Computed values

According to r2SCAN+rVV10, trigonal AgSnSbSe$_3$ [P3m1, #156] has a ρ of 6.56 g/cm3, an energy relative to the most stable decomposition products of 37 meV atom⁻¹ and a cohesive energy of the solid of 3.21 eV/atom. According to QSGW with the vertex, Sr3PbSe2S2 [P4/mmm] has a vertex-corrected QSGW band gap of 2.33 eV and an E$_g$^dir (QSGW + vertex) of 2.33 eV. At the Eliashberg theory (on r2SCAN's linear response, with PBEsol's spin-orbit correction) level, rhombohedral Li$_4$C$_4$Bi [R$\bar{3}$m, #166] (spin-orbit: if heavy) shows a r2SCAN superconducting transition temperature from isotropic Eliashberg theory including any spin-orbit correction of 1.1 K, an anisotropic Migdal–Eliashberg critical temperature T$_c$ (r²SCAN, SOC-corrected where applicable) of 1.1 K, a dimensionless e-ph coupling constant of 0.42, an ω$_{ln}$ of 59.9 meV, a Sommerfeld coefficient γ (r2SCAN, SOC-corrected where applicable) of 2.68 mJ/(mol K²) and a r2SCAN London penetration depth λ$_L$ in the clean limit, including any SOC correction of 68 nm. According to r2SCAN meta-GGA, cubic WMo$_2$Re [Fm$\bar{3}$m, #225] has a volume of 15.5 Å³/atom. At the r2SCAN meta-GGA level, cubic Sc$_6$Zr$_2$C$_6$NH [Fm$\bar{3}$m, #225] (spin-orbit: if heavy) shows a logarithmic average phonon frequency ω$_{log}$ in r2SCAN, including any spin-orbit correction of 44.6 meV, a r2SCAN London penetration depth λ$_L$ in the clean limit, including any SOC correction of 54 nm, a coherence length ξ of the defect-free superconductor from r2SCAN, with any correction for spin-orbit interaction of 122 nm, a superconducting gap variation across the Fermi surface (r2SCAN, SOC-corrected where applicable) of 62 % and a λ$_{ep}$⟨(ħω)²⟩ in r²SCAN, including any correction for spin–orbit coupling of 1222 meV². According to Boltzmann equation in PET-MAD, on a structure that the potential relaxed and DFT didn't, tetragonal Cs$_8$ZnTl$_2$In$_8$ [P4/nnc, #126] (temperature: 300) has an avg. phonon linewidth/frequency (300 K, BTE, ML potential) of 10.16 %. At the r2SCAN+rVV10 level, half-Heusler LiGaSn shows a theoretical bandgap energy of 0.00 eV. According to r2SCAN meta-GGA, orthorhombic TiV$_3$Mn$_6$Fe$_8$Si$_6$ [Pmmm, #47] has a volume of 10.9 Å³/atom. At the r2SCAN meta-GGA level, tetragonal strontium zinc oxide [I$\bar{4}$m2, #119] shows a shear modulus μ of 49 GPa and an E-modulus of 129 GPa. According to r2SCAN meta-GGA, monoclinic Ca$_2$Re$_8$BeB$_7$ [Cm, #8] has a formation enthalpy of -0.29 eV/atom. At the DD-RSH-CAM level, alpha-sodium aluminate shows a theoretical DD-RSH-CAM direct–fundamental gap difference E$_g$,dir − E$_g$ of 0.00 eV. According to r2SCAN meta-GGA, Ru4AlSi3 [P4/mmm] has a ρ of 8.54 g/cm3, an energy relative to the most stable decomposition products of 6 meV atom⁻¹, a cohesive energy of the solid of 6.08 eV/atom and a N(E$_F$) of 0.18 per eV per atom.